First-principles data

1. Ba2InO [Cmcm]: r²SCAN+rVV10 calculated electronic band gap 0.00 eV
2. Cs2OsCl5F [I4mm]: r²SCAN+rVV10 valence-band separation Ev1 − Ev2 within the VBM spin channel 0.48 eV
3. Ti5Sn3O [P63/mcm]: DFT-r2SCAN volume per atom 16.6 Å3/atom
4. Mn2TiGa [P4/mmm]: DFT-r2SCAN absolute value of the nuclear quadrupole coupling constant of titanium 10.9 MHz, highest nuclear quadrupole resonance frequency of titanium 2.33 MHz, Vzz at the Ga nucleus 3.04 ×10²¹ V/m², EFG asymmetry parameter η at the Ga site 0.00, absolute value of the nuclear quadrupole coupling constant of gallium 12.6 MHz, highest nuclear quadrupole resonance frequency of gallium 6.29 MHz